With r2SCAN+rVV10, we obtain for r-BS [R-3m] a heat of formation of -0.5 eV per atom.